Computed values

## Na3CrO4 (I-42m)
PBEsol results
atomic volume: 14.7 Å3/atom

## C2HfTa (R-3m)
PBEsol results
atomic volume: 11.5 Å3/atom